Computed values

When Mg8PtCu2 intermetallic (C2/m, no. 12) is calculated with r2SCAN, the reflectivity at 450 nm is 74 %, the reflectivity at 550 nm is 79 %, the reflectivity at 633 nm is 77 % and the reflectivity at 650 nm is 75 %.
When MgZn2Al2 intermetallic (I4/mmm, no. 139) is calculated with r2SCAN, the reflectivity at 450 nm is 77 %, the reflectivity at 550 nm is 68 %, the reflectivity at 633 nm is 70 % and the reflectivity at 650 nm is 69 %.
When Sr3Au2Ga3 intermetallic (Cmcm, no. 63) is calculated with r2SCAN, the reflectivity at 450 nm is 55 %, the reflectivity at 550 nm is 59 %, the reflectivity at 633 nm is 61 % and the reflectivity at 650 nm is 61 %.
When the barium zinc nitride Ba4Zn4N (I4/mmm, no. 139) is calculated with r2SCAN, the reflectivity at 450 nm is 34 %, the reflectivity at 550 nm is 34 %, the reflectivity at 633 nm is 36 % and the reflectivity at 650 nm is 39 %.
We ran r2SCAN on La2Al17 intermetallic (R-3m, no. 166) and found that its reflectivity at 450 nm is 79 %, its reflectivity at 550 nm is 81 %, its reflectivity at 633 nm is 82 % and its reflectivity at 650 nm is 82 %.
We ran r2SCAN on Pd4Pt2Cu3 (C2/m) and found that its reflectivity at 450 nm is 59 %, its reflectivity at 550 nm is 64 %, its reflectivity at 633 nm is 67 % and its reflectivity at 650 nm is 67 %.
When ordered Mg0.5Zn0.5Cu (Fm-3m, no. 225) is calculated with r2SCAN, the reflectivity at 450 nm is 54 %, the reflectivity at 550 nm is 47 %, the reflectivity at 633 nm is 84 % and the reflectivity at 650 nm is 87 %.
When Mg2Pd5Zn intermetallic (Pbam, no. 55) is calculated with r2SCAN, the reflectivity at 450 nm is 57 %, the reflectivity at 550 nm is 60 %, the reflectivity at 633 nm is 64 % and the reflectivity at 650 nm is 65 %.
When La2Ni2Ge2C (C2/m, no. 12) is calculated with r2SCAN, the reflectivity at 450 nm is 41 %, the reflectivity at 550 nm is 49 %, the reflectivity at 633 nm is 47 % and the reflectivity at 650 nm is 47 %.
We ran r2SCAN on the thorium ruthenium silicide ThRuSi3 (I4mm, no. 107) and found that its reflectivity at 450 nm is 52 %, its reflectivity at 550 nm is 54 %, its reflectivity at 633 nm is 55 % and its reflectivity at 650 nm is 55 %.
We ran r2SCAN on RhIr6Pt intermetallic (P4/mmm, no. 123) and found that its reflectivity at 450 nm is 77 %, its reflectivity at 550 nm is 75 %, its reflectivity at 633 nm is 77 % and its reflectivity at 650 nm is 77 %.
When CoRuRh2 intermetallic (P4/mmm, no. 123) is calculated with r2SCAN, the reflectivity at 450 nm is 74 %, the reflectivity at 550 nm is 75 %, the reflectivity at 633 nm is 77 % and the reflectivity at 650 nm is 77 %.
When Y2RhPt intermetallic (Amm2, no. 38) is calculated with r2SCAN, the reflectivity at 450 nm is 55 %, the reflectivity at 550 nm is 54 %, the reflectivity at 633 nm is 56 % and the reflectivity at 650 nm is 56 %.
We ran r2SCAN on the strontium scandium germanide SrScGe (P4/nmm, no. 129) and found that its reflectivity at 450 nm is 39 %, its reflectivity at 550 nm is 43 %, its reflectivity at 633 nm is 45 % and its reflectivity at 650 nm is 45 %.
We ran r2SCAN on LaYRh2 intermetallic (Amm2, no. 38) and found that its reflectivity at 450 nm is 55 %, its reflectivity at 550 nm is 58 %, its reflectivity at 633 nm is 59 % and its reflectivity at 650 nm is 59 %.
We ran r2SCAN on the gold gallium antimonide Au2GaSb (R3m, no. 160) and found that its reflectivity at 450 nm is 73 %, its reflectivity at 550 nm is 76 %, its reflectivity at 633 nm is 77 % and its reflectivity at 650 nm is 78 %.
When Ba2Pt3AgIn4 (P-4m2) is calculated with r2SCAN, the reflectivity at 450 nm is 47 %, the reflectivity at 550 nm is 63 %, the reflectivity at 633 nm is 61 % and the reflectivity at 650 nm is 61 %.
We ran r2SCAN+U on Ba3Fe2AlO9 (P-3m1) and found that its reflectivity at 450 nm is 22 %, its reflectivity at 550 nm is 18 %, its reflectivity at 633 nm is 18 % and its reflectivity at 650 nm is 20 %.
When YIn2GeTe4 (P2/m, no. 10) is calculated with r2SCAN+rVV10, the reflectivity at 450 nm is 52 %, the reflectivity at 550 nm is 48 %, the reflectivity at 633 nm is 52 % and the reflectivity at 650 nm is 51 %.
We ran r2SCAN on Pd3Cu2B (Cmmm) and found that its reflectivity at 450 nm is 53 %, its reflectivity at 550 nm is 60 %, its reflectivity at 633 nm is 63 % and its reflectivity at 650 nm is 63 %.
We ran r2SCAN on Pd2AuGa intermetallic (P4/mmm, no. 123) and found that its reflectivity at 450 nm is 57 %, its reflectivity at 550 nm is 65 %, its reflectivity at 633 nm is 67 % and its reflectivity at 650 nm is 67 %.
We ran r2SCAN+rVV10 on La8Sb3Te4Se (R-3m, no. 166) and found that its reflectivity at 450 nm is 30 %, its reflectivity at 550 nm is 26 %, its reflectivity at 633 nm is 24 % and its reflectivity at 650 nm is 23 %.
When Dy2Pd2Pb (P4/mbm) is calculated with r2SCAN, the reflectivity at 450 nm is 52 %, the reflectivity at 550 nm is 49 %, the reflectivity at 633 nm is 51 % and the reflectivity at 650 nm is 51 %.
We ran r2SCAN on Y3Ag3SbS8 (R-3m, no. 166) and found that its reflectivity at 450 nm is 27 %, its reflectivity at 550 nm is 26 %, its reflectivity at 633 nm is 23 % and its reflectivity at 650 nm is 23 %.